First-principles data

MoCuO4-III was studied in r²SCAN+U, where its calculated VBM–CBM gap equals 1.94 eV.
Th2O9P2 (space group No. 64) was studied in HSE, where its calculated VBM–CBM gap equals 6.95 eV.
Experimentally, In2ZnS4 (phase not stated) has a band gap of 2.29 eV. Within r²SCAN+rVV10, In2ZnS4 (space group No. 160) is found to have a calculated VBM–CBM gap of 0.55 eV.
Within G0W0 with spin-orbit coupling, Nb2Mg2O7 (space group No. 12) is found to have a calculated VBM–CBM gap of 5.88 eV.
Cd4HgS5 (space group No. 119) was studied in r²SCAN, where its calculated VBM–CBM gap equals 1.11 eV.
Within HSE, BiLi3O4 (space group No. 31) is found to have a calculated VBM–CBM gap of 2.96 eV.
Ca3Tl2I8 (space group No. 12) was studied in HSE, where its calculated VBM–CBM gap equals 4.28 eV.
Within HSE, AgAlSnS4 (space group Imma) is found to have a calculated VBM–CBM gap of 1.43 eV.
As measured, CuLaOTe (P4/nmm) has a band gap of 2.3 eV (ZrCuSiAs type, direct). Within DD-r²SCANH with spin-orbit coupling, CuLaOTe (space group No. 129) is found to have a calculated VBM–CBM gap of 2.08 eV.
Within HSE, LaSb3O9 (space group Cmcm) is found to have a calculated VBM–CBM gap of 3.51 eV.
HgMgSi2As4 (space group No. 82) was studied in HSE, where its calculated VBM–CBM gap equals 1.49 eV.
ErRb3O3 (space group No. 12) was studied in an optimally tuned hybrid (remark: 4f levels left out), where its calculated VBM–CBM gap equals 4.72 eV.